{"formula": "amorphous InGaZnO4 of low density (4.75 g/cm³)", "case": "O atom (bonded to 2 In and 1 Zn; 3.28 Å from the defect) at an O vacancy (charge 0; the missing O was bonded to 2 In and 1 Ga; nearest metals Ga at 1.4 Å, In at 1.7 Å, In at 2.3 Å, Ga at 3.3 Å and Zn at 3.8 Å)", "xc": "r²SCAN", "remark": "not checked against measurements; a learned potential made the glass; with the core hole its sign may differ", "O 1s BE shift (initial state only) vs. mean O BE of the defect-free film [eV]": 0.16, "defect-induced initial-state shift in the O 1s binding energy of the same atom [eV]": -0.17}